{"compound": "Mn3TeO8", "space_group": "Cmc2_1", "method": "r2SCAN+U", "valence-band separation Ev1 − Ev2 within the VBM spin channel [eV]": 0.00}
{"compound": "Zn2SrNaF8", "space_group": "I-4", "method": "r²SCAN", "ωp [eV]": 0.45, "root-mean-square Fermi velocity [×10⁵ m/s]": 0.38, "product of resistivity and mean free path [×10⁻¹⁶ Ω m²]": 99.7, "plasma frequency along the direction where it is lowest [eV]": 0.45, "ωp,max [eV]": 0.46, "ρλ along the most favorable axis [×10⁻¹⁶ Ω m²]": 91.8}
{"compound": "Cu2Cs2F7", "space_group": "C2/m", "method": "r²SCAN", "ΔEf [eV/atom]": -2.23}
{"compound": "PtFeY2C", "space_group": "P4/mmm", "method": "HSE", "computed band gap [eV]": 0.00}
{"compound": "C12H18N2Zn", "space_group": "P-1", "method": "r2SCAN+rVV10", "computed band gap [eV]": 2.59}
{"compound": "K2NaTlCl6", "space_group": "P21/c", "method": "r2SCAN+rVV10", "VB1–VB2 splitting [eV]": 0.00}
{"compound": "C14H10O4", "space_group": "P2/c", "method": "r2SCAN+rVV10", "C 2p orbital occupancy per atom": 2.7, "DOS-weighted average of E − E_VBM over occupied C 2p states [eV]": -4.99, "H 1s orbital occupancy per atom": 0.6, "DOS-weighted average of E − E_VBM over occupied H 1s states [eV]": -6.18, "O 2p orbital occupancy per atom": 4.6, "DOS-weighted average of E − E_VBM over occupied O 2p states [eV]": -4.54}
{"compound": "Sn3Rh4Sb", "space_group": "Pm", "method": "r²SCAN", "ε″ (interband, 0.5 eV)": 15, "ε″ (interband, 0.75 eV)": 13, "ε″ (interband, 1 eV)": 18, "ε″ (interband, 1.25 eV)": 28, "ε″ (interband, 1.5 eV)": 23, "ε″ (interband, 2 eV)": 19}
{"compound": "Mo2K3O7Br", "space_group": "P6_3/mmc", "method": "r²SCAN", "shear modulus G [GPa]": 13.2, "Young modulus [GPa]": 34.5, "ν": 0.30, "crystallographic density Dx [g/cm³]": 3.42, "bulk modulus of elasticity [GPa]": 27.6, "universal elastic anisotropy (AU)": 0.93}
{"compound": "Cu2MgSnTe4", "space_group": "I-42m", "method": "HSE", "computed band gap [eV]": 0.93}
{"compound": "GaAg3La2", "space_group": "Imm2", "method": "r²SCAN", "Ga 4s orbital occupancy per atom": 1.3, "occupied Ga 4s band centre relative to EF [eV]": -6.32, "Ga 4p orbital occupancy per atom": 2.4, "occupied Ga 4p band centre relative to EF [eV]": -1.81}
{"compound": "CsCmMo2O8", "space_group": "Pccm", "method": "r2SCAN shifted to the HSE06 gap", "long-wavelength index of refraction": 1.97, "optical permittivity ε_opt": 3.87, "n at 589 nm": 2.01, "long-wavelength refractive-index anisotropy": 0.038, "Δn(589 nm)": 0.042, "Abbe no.": 31}
{"compound": "Pt6MnCr", "space_group": "P4/mmm", "method": "r²SCAN", "normalized volume derivative of the magnetic moment, (V/M)(dM/dV)": 0.60, "bulk modulus of elasticity [GPa]": 231}
{"compound": "TiV4Cr", "space_group": "P21/m", "method": "r²SCAN", "average Bader volume of Ti [Å³]": 11.4, "average Bader volume of V [Å³]": 14.4, "average Bader volume of Cr [Å³]": 16.4}
{"compound": "ZrCs2IBr5", "space_group": "I4mm", "method": "r2SCAN+rVV10", "density-of-states mass of conduction electrons [m_0]": 5.0, "NC (300 K) [per cm³]": 2.8e+20, "energy separation to the next conduction band [eV]": 0.00, "valence-band hole effective mass [m_0]": 1.2, "hole DOS mass mdh [m_0]": 2.3, "effective density of states for holes at T = 300 K [per cm³]": 8.8e+19}
{"compound": "PtIrHf2", "space_group": "Cmcm", "method": "r²SCAN", "ε″ (interband, 0.5 eV)": 41, "ε″ (interband, 0.75 eV)": 30, "ε″ (interband, 1 eV)": 32, "ε″ (interband, 1.25 eV)": 30, "ε″ (interband, 1.5 eV)": 24, "ε″ (interband, 2 eV)": 20}